- Th2Ni3S2 (space group P21/m, No. 11), species: S: r2SCAN ΔE_rxn for S(s) loss 2.98 eV per S atom, weight loss as sulfur in the first decomposition step 2.7 %
- Tl2Sn2S5 (space group C2/c, No. 15): r2SCAN+rVV10 (remark: the crystal is unstable) ΔE_rxn for S(s) loss 0.34 eV per S atom
- BaAg2GeS4 (space group I-42m, No. 121): r2SCAN ΔE_rxn for S(s) loss 0.72 eV per S atom, weight loss as sulfur in the first decomposition step 11.6 %